{"formula": "amorphous InGaZnO4 quenched at 3 K/ps", "case": "O atom (bonded to 4 In; to 4 In and 1 Zn without the defect; 3.54 Å from the defect) at interstitial H (charge -1; as a hydroxyl; nearest metals Ga at 2.3 Å, Ga at 2.5 Å, In at 2.7 Å, In at 2.9 Å and Ga at 2.9 Å)", "xc": "HSE06 on r²SCAN geometries", "remark": "such values missed their lab check; a learned potential made the glass; it may ionize in a larger cell; metals trap two of the electrons, and in HSE06 such forms are almost never as stable as charge +1; includes a lasting rearrangement of the glass", "electric quadrupole coupling constant C_Q of the O-17 nucleus [MHz]": -1.34}